Computed values

| compound | space group | method | density of states within about 0.2 eV of the Fermi level [states/eV per atom] |
|---|---|---|---|
| CaPt₂GaSi | P4/nmm | WC | 0.554 |
| YAu₄Ag₂ | I4/mmm | DFT (PBEsol) | 0.532 |